Computed values

Formula  Symmetry  Case  Method  Result
platinum diselenide (PtSe2)  -  isolated sheet, uniaxial ΔL/L0 = +1.2% along the in-plane direction orthogonal to a shortest lattice vector  GLLB-SC  calculated smallest direct gap 2.133 eV
FeMoTi2  P2/m  uniaxially strained by -2% along [001]  DFT-PBE  density of states within about 0.2 eV of the Fermi level 1.120 states/eV per atom; mean Fermi velocity 3.087 10⁵ m/s; spin polarisation near the Fermi level -2.24 %; largest spin moment on one atom 0.726 μB; energy relative to the unstrained cell 2.575 meV/atom; uniaxial stress, positive in tension -2.770 GPa